| Crystal | Case | Theory | Computed band gap E_g [eV] |
|---|---|---|---|
| SiP | sheet | HSEsol | 2.10 |